First-principles data

| compound | symmetry | case | theory | remark | result |
|---|---|---|---|---|---|
| LaInPb intermetallic | I4₁md, No. 109 | - | PBE | - | volume 33 Å³ per atom |
| hafnium vanadium oxide (HfVO₄) | P4/mmm, No. 123 | at 6 GPa | PBE | - | theoretical band gap 0.0 eV |
| AlB5Sb6 | Amm2 | - | HSE06 | doubtful: the step to a band edge, which was taken from another method's bands, may not hold here | theoretical band gap 0.0 eV |
| MgCoTi2O6 | R3 | - | LDA+U | - | largest spin moment on one atom 2.687 μB |